- Y2MgMnO6 in C2/m, No. 12: r2SCAN+U shear modulus 77.2 GPa, modulus of elasticity in tension 201 GPa, Poisson coefficient 0.30, density 5.38 g/cm3, hydrostatic bulk modulus 164 GPa, Ranganathan–Ostoja-Starzewski anisotropy index 1.1